First-principles data

compound  symmetry  theory  remark  result
AgCuAlInSe4  I-4  HLE16  doubtful  mean electronic dielectric constant ε∞ 5.962; long-wavelength index of refraction (isotropic average) 2.442
Ca2MgS3  P-3m1  LDA+U  -  hole effective mass (harmonic mean over directions) 0.493 m_0